Calculated properties

r2SCAN+rVV10 run on amorphous-phase InGaZnO4, reaction Ga-O + H2 → Ga-H + H-O of one molecule with one Ga-O bond, at one 1.89 Å bond picked for a low transition state, with the attacked Ga bonded to 5 O, and the leaving O to 2 Ga and 1 Zn at angles of 96° and 149° to the bond, at the transition state (remark: a learned potential made the glass; other bonds change too; reducing the cations instead may be far more favourable; the attacked bond doesn't fully break) finished: net charge on the attacked Ga by Bader partitioning = 1.92 e, Bader charge of the leaving oxygen = -1.21 e, net Bader charge on the reacting molecule's attacking H = -0.30 e, net atomic charge of the transferred H from Bader analysis = 0.27 e
r2SCAN+rVV10 run on amorphous-phase Ga2O3, reaction Ga-O + H2O → Ga-OH + H-O of one molecule with one Ga-O bond, reactant complex, one representative bond of original length 1.84 Å between the attacked Ga (bound to 5 O) and the leaving O (bound to 3 Ga, at 99° and 129° to the bond) (remark: a learned potential made the glass; other bonds change too) finished: net charge on the attacked Ga by Bader partitioning = 1.94 e, Bader charge of the leaving oxygen = -1.27 e, Bader charge of the oxygen from the molecule = -1.32 e, net atomic charge of the transferred H from Bader analysis = 0.65 e